1. a-In–Ga–Zn–O with cation ratio In:Ga:Zn = 2:3:1, In atom (with a share of the trapped electrons; neighbours O at 2.11, 2.12 and 2.12 Å; nearest metal In at 2.70 Å; 3.25 Å from the defect) at interstitial H (charge -1; as a hydroxyl; nearest metals Ga at 2.4 Å, Ga at 2.5 Å, In at 2.6 Å, Ga at 2.8 Å and In at 3.2 Å): HSE06 ΔSCF on r2SCAN geometries (remark: not checked against measurements; a learned potential made the glass; the structure isn't a minimum in HSE06; metals trap two of the electrons, and in HSE06 such forms are almost never as stable as charge +1; without the cell's charged background, about 0.2 eV higher per unit of positive charge) In 3d core-level shift (CLS) from the mean In binding energy in the pristine film -0.27 eV
2. a-In–Ga–Zn–O with cation ratio In:Ga:Zn = 3:1:2, metal with a share of the trapped electrons at an O vacancy holding one H (charge -1; with two electrons trapped on metals): HSE06 ΔSCF on r2SCAN geometries (remark: not checked against measurements; a learned potential made the glass; without the cell's charged background, about 0.2 eV higher per unit of positive charge; most sites may ionize in a larger cell; some sites aren't minima in HSE06; some sites include a lasting rearrangement of the glass; most sites are probably less stable than at charge +1) mean shift in In 3d core-electron binding energy (ΔCEBE) across the 7 sites whose first coordination shell is 5 O, measured from the In average in the defect-free film -0.39 eV
3. In2O3 in the amorphous state, In atom (neighbours O at 2.13, 2.13, 2.18, 2.19, 2.20 and 2.29 Å; nearest metal In at 3.08 Å), defect-free, quenched sample 7: LAK ΔSCF on r2SCAN geometries (remark: not checked against measurements; a learned potential made the glass) In 3d core-level shift (CLS) from the mean In binding energy in the pristine film 0.09 eV
4. amorphous oxide of In and Zn in the atomic ratio 2:1, In atom (with a share of the trapped electrons; neighbours O at 2.09, 2.14, 2.17 and 2.31 Å; nearest metal In at 2.83 Å; 2.7 Å from the defect) at interstitial H (charge -1; as a hydroxyl; nearest metals Zn at 2.4 Å, In at 2.6 Å, In at 2.7 Å, Zn at 2.8 Å and In at 2.9 Å): r2SCAN ΔSCF (remark: not checked against measurements; a learned potential made the glass; it may ionize in a larger cell; metals trap two of the electrons, and in HSE06 such forms are almost never as stable as charge +1; includes a lasting rearrangement of the glass; without the cell's charged background, about 0.2 eV higher per unit of positive charge) In 3d core-level shift (CLS) from the mean In binding energy in the pristine film -0.36 eV
5. amorphous InGaZnO4 (cooled at 3 K/ps), metal with a share of the trapped electrons at an O vacancy (charge 0): r2SCAN ΔSCF (remark: not checked against measurements; a learned potential made the glass; some sites may ionize in a larger cell; some sites include a lasting rearrangement of the glass) average In 3d chemical shift at 22 indium sites from the mean indium binding energy in the defect-free film -0.31 eV, lowest In 3d chemical shift from the mean indium binding energy in the defect-free film (22 sites where the atom is indium) -0.81 eV, In 3d core-level binding energy shift relative to the In average in the defect-free film (maximum over 22 sites where the atom is In) 0.28 eV, 1σ width of the In 3d core-level shift (CLS) distribution for the 22 sites where that species is In 0.29 eV, mean shift in In 3d core-electron binding energy (ΔCEBE) across the 4 sites whose first coordination shell is 3 O, measured from the In average in the defect-free film -0.20 eV, mean shift in In 3d core-electron binding energy (ΔCEBE) across the 9 sites whose first coordination shell is 4 O, measured from the In average in the defect-free film -0.30 eV
6. a-In–Ga–Zn–O with cation ratio In:Ga:Zn = 5:1:6, In atom (with a share of the trapped electrons; neighbours O at 2.17, 2.19, 2.20, 2.27 and 2.38 Å; nearest metal Zn at 2.71 Å; 2.01 Å from the defect) at an O vacancy holding one H (charge -1; as H on metal; the missing O was bonded to 1 In, 1 Ga and 2 Zn; nearest metals Ga at 1.5 Å, Zn at 1.9 Å, In at 2.0 Å, Zn at 2.7 Å and Zn at 2.8 Å): HSE06 ΔSCF on r2SCAN geometries (remark: not checked against measurements; a learned potential made the glass; it may ionize in a larger cell; metals trap two of the electrons, and in HSE06 such forms are almost never as stable as charge +1; without the cell's charged background, about 0.2 eV higher per unit of positive charge) In 3d core-level shift (CLS) from the mean In binding energy in the pristine film -0.19 eV
7. amorphous In-Ga-Zn oxide (In:Ga:Zn = 3:2:1), nearest metal to an H on metal at an O vacancy holding one H (charge -1; with two electrons trapped on metals): r2SCAN ΔSCF (remark: not checked against measurements; a learned potential made the glass; without the cell's charged background, about 0.2 eV higher per unit of positive charge; most sites may ionize in a larger cell; some sites include a lasting rearrangement of the glass; most sites are probably less stable than at charge +1) lowest In 3d chemical shift from the mean indium binding energy in the defect-free film (12 sites where the atom is indium) -0.37 eV, In 3d core-level binding energy shift relative to the In average in the defect-free film (maximum over 12 sites where the atom is In) 0.55 eV, site-averaged indium 3d core-electron binding energy shift (ΔCEBE) for the 9 sites bonded to 4 oxygen and 1 hydrogen atoms, relative to the indium mean in the defect-free film -0.07 eV, site-averaged indium 3d core-electron binding energy shift (ΔCEBE) for the 3 sites bonded to 5 oxygen and 1 hydrogen atoms, relative to the indium mean in the defect-free film -0.28 eV, average Zn 2p chemical shift at 4 zinc sites from the mean zinc binding energy in the defect-free film -0.01 eV, lowest Zn 2p chemical shift from the mean zinc binding energy in the defect-free film (4 sites where the atom is zinc) -0.39 eV
8. a-In–Ga–Zn–O with cation ratio In:Ga:Zn = 2:1:3, In atom (with a share of the trapped electrons; neighbours O at 2.16, 2.19, 2.25 and 2.35 Å; nearest metal Zn at 2.81 Å; 1.76 Å from the defect) at an O vacancy (charge 0; the missing O was bonded to 2 In and 2 Zn; nearest metals Zn at 1.4 Å, In at 1.8 Å, Zn at 1.9 Å, In at 2.5 Å and In at 3.5 Å): LAK ΔSCF on r2SCAN geometries (remark: not checked against measurements; a learned potential made the glass) In 3d core-level shift (CLS) from the mean In binding energy in the pristine film 0.03 eV